{"formula": "ordered Ba0.25Sr0.75", "sg": "Fm-3m", "xc": "r2SCAN", "calculated band gap E_g [eV]": 0.00}
{"formula": "β-Si3N4", "case": "(0001) surface, d_slab = 4.4 Å", "xc": "PBE+D3(BJ)", "calculated band gap E_g [eV]": 1.23, "experiment": "bulk Si3N4 (amorphous): band gap = 5.0 eV (approximate value)"}